Simulation summary

With G0W0@ωB97X-D3(BJ)//ωB97X-D3(BJ), we obtain for gaseous MoCp2F (name: bis(cyclopentadienyl)fluoromolybdenum) (remark: not checked against measurements) an electron binding energy of occupied level 7, numbered downward from the highest with degenerate levels taken together of 9.7 eV, an electron binding energy of occupied level 8, numbered downward from the highest with degenerate levels taken together of 10.0 eV, an electron binding energy of occupied level 9, numbered downward from the highest with degenerate levels taken together of 11.9 eV, an electron binding energy of occupied level 10, numbered downward from the highest with degenerate levels taken together of 12.3 eV, an electron binding energy of occupied level 11, numbered downward from the highest with degenerate levels taken together of 12.5 eV and an electron binding energy of occupied level 12, numbered downward from the highest with degenerate levels taken together of 12.8 eV. Calculations on gaseous BH3(PMe3) (name: trihydrido(trimethylphosphine)boron) with G0W0@ωB97X-D3(BJ)//ωB97X-D3(BJ) yield an electron binding energy of occupied level 7, numbered downward from the highest with degenerate levels taken together of 15.6 eV, an electron binding energy of occupied level 8, numbered downward from the highest with degenerate levels taken together of 16.5 eV and an electron binding energy of occupied level 9, numbered downward from the highest with degenerate levels taken together of 19.1 eV. Calculations on gaseous Si(O)MeCl (name: chloro(methyl)oxosilicon) with G0W0@ωB97X-D3(BJ)//ωB97X-D3(BJ) yield an electron binding energy of occupied level 7, numbered downward from the highest with degenerate levels taken together of 15.7 eV and an electron binding energy of occupied level 8, numbered downward from the highest with degenerate levels taken together of 16.9 eV. Calculations on gaseous HfF2Cl (name: chlorodifluorohafnium) with G0W0@ωB97X-D3(BJ)//ωB97X-D3(BJ) (remark: not checked against measurements) yield an electron binding energy of occupied level 7, numbered downward from the highest with degenerate levels taken together of 16.3 eV, an electron binding energy of occupied level 8, numbered downward from the highest with degenerate levels taken together of 24.9 eV, an electron binding energy of occupied level 9, numbered downward from the highest with degenerate levels taken together of 35.5 eV and an electron binding energy of occupied level 10, numbered downward from the highest with degenerate levels taken together of 36.1 eV. With G0W0@ωB97X-D3(BJ)//ωB97X-D3(BJ), we obtain for gaseous Fe(CO)(NO)2 (name: carbonyldinitrosyliron) (remark: not checked against measurements; spin-contaminated) an electron binding energy of occupied level 7, numbered downward from the highest with degenerate levels taken together of 10.5 eV, an electron binding energy of occupied level 8, numbered downward from the highest with degenerate levels taken together of 10.7 eV, an electron binding energy of occupied level 9, numbered downward from the highest with degenerate levels taken together of 11.2 eV, an electron binding energy of occupied level 10, numbered downward from the highest with degenerate levels taken together of 15.0 eV, an electron binding energy of occupied level 11, numbered downward from the highest with degenerate levels taken together of 15.0 eV and an electron binding energy of occupied level 12, numbered downward from the highest with degenerate levels taken together of 16.0 eV. Calculations on gaseous B(OiPr) (name: isopropoxoboron) with G0W0@ωB97X-D3(BJ)//ωB97X-D3(BJ) yield an electron binding energy of occupied level 7, numbered downward from the highest with degenerate levels taken together of 15.3 eV, an electron binding energy of occupied level 8, numbered downward from the highest with degenerate levels taken together of 16.1 eV, an electron binding energy of occupied level 9, numbered downward from the highest with degenerate levels taken together of 17.1 eV and an electron binding energy of occupied level 10, numbered downward from the highest with degenerate levels taken together of 18.1 eV. Calculations on gaseous WFCl4 (name: tetrachlorofluorotungsten) with G0W0@ωB97X-D3(BJ)//ωB97X-D3(BJ) (remark: not checked against measurements) yield an electron binding energy of occupied level 7, numbered downward from the highest with degenerate levels taken together of 13.8 eV, an electron binding energy of occupied level 8, numbered downward from the highest with degenerate levels taken together of 14.0 eV, an electron binding energy of occupied level 9, numbered downward from the highest with degenerate levels taken together of 14.5 eV, an electron binding energy of occupied level 10, numbered downward from the highest with degenerate levels taken together of 14.6 eV, an electron binding energy of occupied level 11, numbered downward from the highest with degenerate levels taken together of 14.7 eV and an electron binding energy of occupied level 12, numbered downward from the highest with degenerate levels taken together of 15.0 eV. With G0W0@ωB97X-D3(BJ)//ωB97X-D3(BJ), we obtain for gaseous WBr4 (name: tungsten tetrabromide) (remark: not checked against measurements) an electron binding energy of occupied level 7, numbered downward from the highest with degenerate levels taken together of 12.8 eV, an electron binding energy of occupied level 8, numbered downward from the highest with degenerate levels taken together of 13.7 eV and an electron binding energy of occupied level 9, numbered downward from the highest with degenerate levels taken together of 24.3 eV. With G0W0@ωB97X-D3(BJ)//ωB97X-D3(BJ), we obtain for gaseous Ir(Me-amd)(CO)2 (name: dicarbonyl(N,N'-dimethylacetamidinato)iridium) (remark: not checked against measurements) an electron binding energy of occupied level 7, numbered downward from the highest with degenerate levels taken together of 11.5 eV, an electron binding energy of occupied level 8, numbered downward from the highest with degenerate levels taken together of 12.3 eV, an electron binding energy of occupied level 9, numbered downward from the highest with degenerate levels taken together of 13.9 eV, an electron binding energy of occupied level 10, numbered downward from the highest with degenerate levels taken together of 14.4 eV, an electron binding energy of occupied level 11, numbered downward from the highest with degenerate levels taken together of 14.7 eV and an electron binding energy of occupied level 12, numbered downward from the highest with degenerate levels taken together of 15.0 eV. With G0W0@ωB97X-D3(BJ)//ωB97X-D3(BJ), we obtain for gaseous SiHFCl2 (name: dichlorofluorosilane) an electron binding energy of occupied level 7, numbered downward from the highest with degenerate levels taken together of 19.5 eV. With G0W0@ωB97X-D3(BJ)//ωB97X-D3(BJ), we obtain for gaseous Mo(CO)(N2) (name: carbonyl(dinitrogen)molybdenum) (remark: not checked against measurements; a ground state's spin is unsure) an electron binding energy of occupied level 7, numbered downward from the highest with degenerate levels taken together of 14.7 eV, an electron binding energy of occupied level 8, numbered downward from the highest with degenerate levels taken together of 15.0 eV, an electron binding energy of occupied level 9, numbered downward from the highest with degenerate levels taken together of 16.1 eV, an electron binding energy of occupied level 10, numbered downward from the highest with degenerate levels taken together of 16.7 eV, an electron binding energy of occupied level 11, numbered downward from the highest with degenerate levels taken together of 18.0 eV and an electron binding energy of occupied level 12, numbered downward from the highest with degenerate levels taken together of 19.9 eV. With G0W0@ωB97X-D3(BJ)//ωB97X-D3(BJ), we obtain for gaseous SnMe2(tBu) (name: (tert-butyl)dimethyltin) (remark: not checked against measurements) an electron binding energy of occupied level 7, numbered downward from the highest with degenerate levels taken together of 13.1 eV, an electron binding energy of occupied level 8, numbered downward from the highest with degenerate levels taken together of 13.5 eV, an electron binding energy of occupied level 9, numbered downward from the highest with degenerate levels taken together of 13.6 eV, an electron binding energy of occupied level 10, numbered downward from the highest with degenerate levels taken together of 13.9 eV, an electron binding energy of occupied level 11, numbered downward from the highest with degenerate levels taken together of 14.1 eV and an electron binding energy of occupied level 12, numbered downward from the highest with degenerate levels taken together of 14.1 eV. With G0W0@ωB97X-D3(BJ)//ωB97X-D3(BJ), we obtain for gaseous BCl2(NEtMe) (name: dichloro(ethylmethylamino)borane) an electron binding energy of occupied level 7, numbered downward from the highest with degenerate levels taken together of 13.3 eV, an electron binding energy of occupied level 8, numbered downward from the highest with degenerate levels taken together of 13.8 eV, an electron binding energy of occupied level 9, numbered downward from the highest with degenerate levels taken together of 14.5 eV, an electron binding energy of occupied level 10, numbered downward from the highest with degenerate levels taken together of 14.9 eV, an electron binding energy of occupied level 11, numbered downward from the highest with degenerate levels taken together of 15.7 eV and an electron binding energy of occupied level 12, numbered downward from the highest with degenerate levels taken together of 16.1 eV. Calculations on gaseous Co(SiCl3)(CO)3 (name: tricarbonyl(trichlorosilyl)cobalt) with G0W0@ωB97X-D3(BJ)//ωB97X-D3(BJ) (remark: not checked against measurements) yield an electron binding energy of occupied level 7, numbered downward from the highest with degenerate levels taken together of 12.3 eV, an electron binding energy of occupied level 8, numbered downward from the highest with degenerate levels taken together of 12.9 eV, an electron binding energy of occupied level 9, numbered downward from the highest with degenerate levels taken together of 13.6 eV, an electron binding energy of occupied level 10, numbered downward from the highest with degenerate levels taken together of 14.4 eV, an electron binding energy of occupied level 11, numbered downward from the highest with degenerate levels taken together of 14.7 eV and an electron binding energy of occupied level 12, numbered downward from the highest with degenerate levels taken together of 15.3 eV. With G0W0@ωB97X-D3(BJ)//ωB97X-D3(BJ), we obtain for gaseous c-C4HF7 (name: heptafluorocyclobutane) an electron binding energy of occupied level 7, numbered downward from the highest with degenerate levels taken together of 17.2 eV, an electron binding energy of occupied level 8, numbered downward from the highest with degenerate levels taken together of 17.5 eV, an electron binding energy of occupied level 9, numbered downward from the highest with degenerate levels taken together of 18.6 eV, an electron binding energy of occupied level 10, numbered downward from the highest with degenerate levels taken together of 19.4 eV and an electron binding energy of occupied level 11, numbered downward from the highest with degenerate levels taken together of 20.0 eV. Calculations on gaseous SiCl3(NSi2H6) (name: trichloro(disilylamino)silane) with G0W0@ωB97X-D3(BJ)//ωB97X-D3(BJ) yield an electron binding energy of occupied level 7, numbered downward from the highest with degenerate levels taken together of 13.8 eV, an electron binding energy of occupied level 8, numbered downward from the highest with degenerate levels taken together of 13.8 eV, an electron binding energy of occupied level 9, numbered downward from the highest with degenerate levels taken together of 15.1 eV, an electron binding energy of occupied level 10, numbered downward from the highest with degenerate levels taken together of 17.1 eV, an electron binding energy of occupied level 11, numbered downward from the highest with degenerate levels taken together of 18.8 eV and an electron binding energy of occupied level 12, numbered downward from the highest with degenerate levels taken together of 18.9 eV.